First-principles data

Calculations on C12H14FeN4O6 (space group P-1, #2) with r2SCAN+rVV10 shifted to the HSE06 gap yield a direct absorption edge (α = 10 μm⁻¹) of 1.90 eV and an ideal PCE at 0.5 μm absorber thickness (direct transitions only) of 22.1 %.